Computed values

We ran DFT-PBEsol on CoPt$_4$Ni (P4/mmm, No. 123) and found that its formation energy from the elements is -0.08 eV per atom.

We ran DFT (LDA) on NaGeP (R3m) and found that its formation energy from the elements is -0.30 eV per atom.

When Sb5AlN3P3 (P3m1) is calculated with DFT-r2SCAN, the formation energy from the elements is 0.26 eV per atom.

When CsScCdF6 (P312) is calculated with PET-MAD-S 1.6 (machine-learned potential), the formation energy from the elements is -3.43 eV per atom.

We ran DFT-r2SCAN on In$_2$Ga$_2$AlSb$_5$ (R3m, No. 160) and found that its formation energy from the elements is -0.22 eV per atom.

When Ca2PtO4 (Pbam) is calculated with DFT-r2SCAN, the formation energy from the elements is -2.21 eV per atom.

We ran DFT-r2SCAN on Zn$_2$Ga$_2$Sn$_2$BiSb$_5$ (C2, No. 5) and found that its formation energy from the elements is -0.09 eV per atom.

When Nb2Ti3Mn (R-3m) is calculated with DFT-HSE06, the formation energy from the elements is 0.21 eV per atom.